diamond cubic Si, substitutional In dopant (In(Si)), charge 0, spin 1/2, about Cs symmetry, nucleus: Si with 4 Si at 2.34 to 2.36 Å, 6.16 Å from the atom with the most spin
functional: HSE06
remark: the cell is far too small for this state; the isotropic part lacks core polarization
isotropic ²⁹Si hyperfine coupling a: -1.81 MHz
axial ²⁹Si hyperfine coupling b (A∥ = a + 2b): -3.06 MHz

α-quartz O2Si, complex of Ge at the Si position and an O vacancy (Ge(Si)–V(O)), charge +1, spin 1/2, about C1 symmetry, nucleus: Si with 4 O at 1.61 to 1.62 Å, 3.2 Å from the atom with the most spin
functional: PBEsol on HSE06 geometries
remark: this charge is never the stable one; the isotropic part lacks core polarization
isotropic ²⁹Si hyperfine coupling a: -27.4 MHz
axial ²⁹Si hyperfine coupling b (A∥ = a + 2b): -2.29 MHz

β-N4Si3, complex of P at the Si position and P at the Si position (P(Si)–P(Si)), charge +1, spin 1/2, about C1 symmetry, nucleus: Si with 4 N at 1.72 to 1.76 Å, 3.02 Å from the atom with the most spin
functional: HSE06
remark: this charge is never the stable one; the isotropic part lacks core polarization
isotropic ²⁹Si hyperfine coupling a: -22.6 MHz
axial ²⁹Si hyperfine coupling b (A∥ = a + 2b): -1.48 MHz

4H-CSi, In at the Si position (In(Si)), 4H polytype, charge 0, spin 1/2, on the hexagonal site of Si, about C1 symmetry, nucleus: Si with 4 C at 1.85 to 1.89 Å, 1.85 Å from the atom with the most spin
functional: PBEsol on HSE06 geometries
remark: the isotropic part lacks core polarization
isotropic ²⁹Si hyperfine coupling a: 9.63 MHz
axial ²⁹Si hyperfine coupling b (A∥ = a + 2b): 0.23 MHz